Crystal & Space group & Case & Method & Remark & Result \\
\hline
Al5Rh4Ta & P4/mmm & - & r²SCAN+SOC & doubtful: it includes the strain energy of another functional's geometry & ΔH_f -1.0 eV/atom \\
Ta2NbN3 & P63/mmc & Ti substituting for Ta, 1 in 16 & r²SCAN & - & electronic density of states near the Fermi level (within about 0.4 eV) 0.278 states/eV per atom \\
Te3V2 & - & bismuth dopant on a tellurium site (Bi_Te) (site 1 of 3) in a sheet, Bi doping level: 16.7% & GGA-PBEsol & - & electronic density of states near the Fermi level (within about 0.4 eV) 0.624 states/eV per atom \\
Y3Sc4N7 & Immm & neutral Y vacancy (site 2 of 2), 28-atom cell & PBEsol+SOC & - & total spin magnetic moment of the cell 0.987 Bohr magnetons; highest spin moment of any atom 0.184 Bohr magnetons; largest magnitude of the atomic orbital moment μ_L 0.001 Bohr magnetons \\
B3N6NaSr4 & Im-3m & neutral sodium interstitial (Na_i), 28 atoms per supercell & HSE & - & computed largest spacing between adjacent energy levels near the Fermi level 2.413 eV; computed HOMO-LUMO gap 0.000 eV \\
C2Ge2Si3Sn & Fmm2 & neutral germanium antisite on the tin site (Ge_Sn), 32 atoms per supercell & rev-vdW-DF2 & doubtful: the cells may differ in a second way, such as a distortion that only some of them made, so their differences needn't come from the stated change & electronic density of states near the Fermi level (within about 0.4 eV) 0.208 states/eV per atom \\
AgAlLa4Zn2(10-10) slab & R-3m & slab thickness = 7.6 Å & GGA-PBEsol & - & electron work function 3.0 eV \\
Pd4Sb2Y & P4_2/mnm & neutral yttrium antisite on the antimony site (Y_Sb), 28 atoms per supercell & r²SCAN & - & average outward breathing displacement of the defect's nearest neighbours 0.045 Å; maximum change in position of a host atom 0.393 Å \\
FeMnSi(10-10) slab & P-62m & slab thickness = 21.8 Å & HSE & - & computed band gap E_g 0.0 eV \\
Hf3N8Y5 & R-3m & neutral yttrium monovacancy (V_Y) (site 1 of 3), 32-atom supercell, elemental reference states & PET-MAD-S 1.6 (machine-learned potential) & - & formation energy 4.1 eV \\
BiSbSeTe2 & Cm & - & PET-OMat-S+D3(BJ) (machine-learned potential) & - & lowest ω_opt(Γ) (< 0 if imaginary) 35.35 1/cm \\
As2OS2 & P1 & 2D sheet, number of layers: 1 & HSE06+D3 & - & cleavage energy E_cl 0.2 J/m^2 \\
SnS2 (tin disulfide) & I4_1/amd & germanium dopant on a sulfur site (Ge_S), 1 out of 16 & r²SCAN+rVV10 & doubtful & substitution energy E_sub 3.0 eV \\
RuPd3Si3Ge & Pm & - & vdW-DF-cx & - & ΔH_f -0.5 eV/atom \\
Hf3Sb3Ti2 & P6_3/mcm & neutral antimony antisite on the titanium site (Sb_Ti), 32-atom supercell, elemental reference states & r²SCAN+SOC & doubtful: it includes the strain energy of another functional's geometry & formation energy 3.6 eV \\
ClLaNb2O7Rb2 & P4/mmm & nitrogen dopant on an oxygen site (N_O) (6-fold site), N doping level: 7.14% & AM05 & - & total spin magnetic moment of the cell 1 Bohr magnetons \\
CuRuZn2 & P4/mmm & neutral ruthenium monovacancy (V_Ru), 32 atoms per supercell & GGA-PBEsol & - & electronic density of states near the Fermi level (within about 0.4 eV) 0.390 states/eV per atom \\
TiGa & I41/amd & (001) surface, 9.6 Å film & LDA & doubtful: it includes the strain energy of another functional's geometry & surface formation energy 1.6 J/m^2 \\
NbTaTe8Zr2 & P-3m1 & - & TASK & - & electronic density of states near the Fermi level (within about 0.4 eV) 0.405 states/eV per atom \\
Au4Co3Sc2 & Fmmm & - & BEEF-vdW & doubtful: it includes the strain energy of another functional's geometry & ΔH_f -0.4 eV/atom \\
AuCu2Y3 & P4/mmm & - & GGA-PBEsol & - & volume 21 Å3/atom \\
GeInNi & F-43m & neutral indium monovacancy (V_In), 24 atoms per supercell & PBEsol+DMFT & - & largest paramagnetic-state d-shell local moment at long times 0.045 Bohr magnetons; largest instantaneous d-shell magnetic moment 0.973 Bohr magnetons \\
Cd4Hg3S6Se & Cm & - & AK13 & - & computed largest spacing between adjacent energy levels near the Fermi level 1.398 eV; computed HOMO-LUMO gap 1.398 eV \\
Bi5SbS3Te6 & - & neutral Bi-on-S antisite (site 2 of 3) in a sheet, 30-atom cell & LDA & doubtful & electron work function 5.4 eV \\